First-principles data

[DFT (r2SCAN)] tetragonal Al5Cu4Ni(101) surface in P4/mmm, film 5.8 angstroms in thickness: calculated band gap = 0.0 eV
[DFT (r2SCAN)] Rb2PdF6 in Fm-3m, (111) surface, 9.9 Å film: calculated band gap = 2.9 eV